According to DFT (r2SCAN), a substitutional tin impurity at the aluminum site (SnAl) (next to 4 Ag, 1 Cu and 1 Ni) in Ni-Ag-Cu-Al compound NiAg2Cu2Al5 in Cm (substitution level 1/15) has a density of states within about 0.4 eV of the Fermi level of 0.236 states/eV per atom.
At the DFT-PBEsol level, In2TeSe in P4/mmm shows a bulk modulus of 52 GPa.
At the DFT (LDA) level, an atomically thin sheet of 1T-TiSe2 in P-3m1 (layer number N = 1) shows a density of states within about 0.2 eV of the Fermi level of 0.302 states/eV per atom.
At the AM05 level, HfPdAl in F-43m shows a density of states within about 0.2 eV of the Fermi level of 1.751 states/eV per atom and a mean Fermi velocity of 1.567 10⁵ m/s.